DFT results

Compound  Symmetry  System  Method  Remark  Result
MnNiZn6  #123  -  r2SCAN meta-GGA  -  magnetic moment per atom 0.40 μB/atom
Mg3Pt12Ge  #123  neutral C at an interstitial site (C_i), simulation box of 32 atoms  DFT (PBEsol)  -  density of states within about 0.4 eV of the Fermi energy 0.561 states/eV per atom
(10-10)-oriented Hf6ZrTi2 surface  #191  8.4 Å thick layer  HSE06 hybrid DFT  doubtful: it includes the strain energy of another functional's geometry  surface energy γ 2.10 J/m²
YGe2NbO8  I-4m2  -  SOGGA  -  theoretical largest energy gap near the Fermi level 3.026 eV; theoretical E_LUMO − E_HOMO 3.026 eV
(001)-oriented W2Cr surface  #63  4.3 Å thick layer  DFT-LDA  doubtful: it includes the strain energy of another functional's geometry  surface energy γ 3.37 J/m²
Ag2HPO4  P3112  Pt substituting for Ag (5-fold site), 1 in 6  DD-r²SCANH  -  theoretical E_LUMO − E_HOMO 2.299 eV; total spin magnetic moment of the cell 1 μ_B; maximum local spin moment 0.364 μ_B
(0001)-oriented Ag6Al surface  #148  7.0 Å thick layer  HSE06 hybrid DFT  doubtful  density of states within about 0.2 eV of the Fermi energy 0.298 states/eV per atom
(11-20)-oriented Hf2PdP2 surface  #194  7.8 Å thick layer  rev-vdW-DF2  -  density of states within about 0.2 eV of the Fermi energy 0.389 states/eV per atom
Mn5CuGe2  #38  -  SevenNet-0 (machine-learned potential)  doubtful: it relaxed to a cell whose proportions differ from the given one's by over 8%  transverse elastic wave velocity in the polycrystal 1.940 km/s; Debye temperature Θ_D from the average sound velocity 280.2 K
Bi2SiO5  Cmc21  -  r2SCAN meta-GGA  -  average volume per atom 14.0 Å³/atom
cubic perovskite SrFeO3  -  neutral Sr-site vacancy (V_Sr), simulation box of 35 atoms  r2SCAN meta-GGA  -  density of states within about 0.4 eV of the Fermi energy 0.221 states/eV per atom; degree of spin polarisation around E_F -11.10 %; total spin magnetic moment of the cell 26.31 μ_B; maximum local spin moment 3.264 μ_B
(010)-oriented BaAg2GeS4 surface  #23  10.3 Å thick layer  DFT (PBEsol)  -  valence band maximum below the vacuum level 5.12 eV
InSn2Sb3  #139  -  r2SCAN meta-GGA  -  lattice parameter a 4.342 Å; unit-cell edge length c 18.26 Å
CrB-type YSi  -  -  r²SCAN+SOC  -  density of states within about 0.4 eV of the Fermi energy 0.495 states/eV per atom
(010)-oriented TiNi2CuAl2 surface  #38  4.2 Å thick layer  r2SCAN meta-GGA  -  surface energy γ 1.65 J/m²
PbSi2C3  #156  neutral C-site vacancy (V_C) (site 3 of 6), 36-atom supercell, elemental reference states  PBEsol+D3(BJ)  doubtful: it includes the strain energy of another functional's geometry  formation energy -1.18 eV